| compound | system | theory | remark | transition level above valence band of 4H-SiC (+1/0) [eV] | transition level below conduction band of 4H-SiC (+1/0) [eV] | transition level above valence band of amorphous SiO2 (+1/0) [eV] | transition level below conduction band of amorphous SiO2 (+1/0) [eV] |
|---|---|---|---|---|---|---|---|
| As on Si's site near the interface of SiO2 on the polar faces of 4H-SiC | 2.5 Å into the amorphous SiO2 from interface 2, the C face, (000-1), of 4H-SiC against SiO2, at a site bonded to 1 C + 3 O | HSE | one site in one model; its depth differs with its charge; this method missed its lab check | 1.78 | 1.35 | 4.04 | 3.44 |